## Ga2Al4N5P (space group P3m1), under biaxial strain of +2.25% in the (11-20) plane, other dimensions fixed
PET-OMat-S (machine-learned potential) results
energy relative to the unstrained cell: 13.82 meV/atom
mean in-plane stress, positive in tension: 7.624 GPa

## Cu2GeS2Se (space group Imm2), +0.5% biaxial strain in the (001) plane
MACE-MPA-0 (machine-learned potential) results
energy relative to the unstrained cell: 0.224 meV/atom
mean in-plane stress, positive in tension: 0.363 GPa